the reaction W((CH3)3CN)* → W(CH3C(CH2)(CH3)N)* + H* on W(110) by harmonic transition-state theory on rev-vdW-DF2 (remark: this method missed its lab check on barriers; a bond is so stretched that an adsorbate may be little more than its pieces; a ligand is bound by another atom than usual; the barrier may be too low, as DFT didn't follow the whole path) -> log10 of the forward rate constant in s⁻¹ at 200 °C 6.5, log10 of the forward rate constant in s⁻¹ at 300 °C 7.6, log10 of the forward rate constant in s⁻¹ at 400 °C 8.3
SiH₃N(CH₃)₂(ad) → SiH₂N(CH₃)₂(ad) + H(ad) on Co/Si-terminated CoSi(100) precovered with 8.5 × 10¹⁴ Cl atoms/cm², slab cell with a surface area of 1.17 nm² by harmonic transition-state theory on RPBE//rev-vdW-DF2 (remark: the surface itself rearranges; the layer rearranges into a higher form than its reference, and a lower one may exist; may be too fast, as any rise to the separated fragments isn't counted; the reactant is unbound in this method, so this means little) -> log10 of the forward rate constant in s⁻¹ at 200 °C -5.8, log10 of the forward rate constant in s⁻¹ at 300 °C -2.8, log10 of the forward rate constant in s⁻¹ at 400 °C -0.7
HCN* dissociation to CH* + N* over Si-precovered, Si-terminated tetragonal WSi₂(112) (14.5 adatoms/nm²), slab cell with a surface area of 1.24 nm² by harmonic transition-state theory on optB88-vdW//rev-vdW-DF2 (remark: the same calculation in rev-vdW-DF2 missed its lab check on clean surfaces' barriers; an adsorbed state may be short-lived; the surface itself rearranges; the search may have missed a lower arrangement of the layer) -> log10 of the forward rate constant in s⁻¹ at 200 °C 12.1, log10 of the forward rate constant in s⁻¹ at 300 °C 12.2, log10 of the forward rate constant in s⁻¹ at 400 °C 12.3
Rh(100): cyclo[C(CHCH₂)CH(O)CHCHCH]* → cyclo[C(CHCH)CH(O)CHCHCH]* + H* by harmonic transition-state theory on r2SCAN+rVV10//rev-vdW-DF2 (remark: the same calculation in rev-vdW-DF2 missed its lab check on barriers) -> log10 of the forward rate constant in s⁻¹ at 200 °C 9.6, log10 of the forward rate constant in s⁻¹ at 300 °C 10.2, log10 of the forward rate constant in s⁻¹ at 400 °C 10.6, log10 of the reverse rate constant in s⁻¹ at 300 °C, per site at unit coverages 7.9
reaction Ni(CH2CHCH2)(Cp)* → Ni(cyclo[CCHCHCHCH])(CH2CHCH2)* + H* on Ni/Si-terminated NiSi(111) precovered with 2.6 N(CH3)2 per nm², slab cell with a surface area of 1.16 nm² by harmonic transition-state theory on optB88-vdW//rev-vdW-DF2 (remark: the same calculation in rev-vdW-DF2 missed its lab check on clean surfaces' barriers; the layer rearranges into a higher form than its reference, and a lower one may exist; the barrier may be too high, as the path starts above the reactants' lowest state; may be too fast, as any rise to the separated fragments isn't counted) -> log10 of the forward rate constant in s⁻¹ at 200 °C 0.5, log10 of the forward rate constant in s⁻¹ at 300 °C 2.6, log10 of the forward rate constant in s⁻¹ at 400 °C 4.0
the reaction MoCp(CO)(NO)* → MoCp(NO)* + CO* on Mo(321) by harmonic transition-state theory on RPBE//rev-vdW-DF2 -> log10 of the forward rate constant in s⁻¹ at 200 °C 7.4, log10 of the forward rate constant in s⁻¹ at 300 °C 8.4, log10 of the forward rate constant in s⁻¹ at 400 °C 9.1, log10 of the reverse rate constant in s⁻¹ at 300 °C, per site at unit coverages 10.7
the reaction HCOOH* → HCO* + OH* on Ru(10-15) precovered with 1.8 (Cp) per nm², 1.69 nm² cell by harmonic transition-state theory on r2SCAN+rVV10//rev-vdW-DF2 (remark: the same calculation in rev-vdW-DF2 missed its lab check on clean surfaces' barriers) -> log10 of the forward rate constant in s⁻¹ at 200 °C 9.0, log10 of the forward rate constant in s⁻¹ at 300 °C 9.8, log10 of the forward rate constant in s⁻¹ at 400 °C 10.3, log10 of the reverse rate constant in s⁻¹ at 300 °C, per site at unit coverages -2.5
surface reaction MoOCl₄* → MoOCl₃* + Cl* on silicon-terminated tetragonal MoSi₂(112) precovered with 6.5 CH₃/nm², slab cell with a surface area of 1.24 nm² by harmonic transition-state theory on RPBE//rev-vdW-DF2 (remark: the surface itself rearranges; the layer rearranges into a higher form than its reference, and a lower one may exist; an adsorbed state may be short-lived; the layer has a lower arrangement that the search missed; the barrier may be too high, as the path starts above the reactants' lowest state; may include a further rebuilding of the surface; may be too fast, as any rise to the separated fragments isn't counted; the reactant is unbound in this method, so this means little) -> log10 of the forward rate constant in s⁻¹ at 200 °C 5.3, log10 of the forward rate constant in s⁻¹ at 300 °C 6.5, log10 of the forward rate constant in s⁻¹ at 400 °C 7.4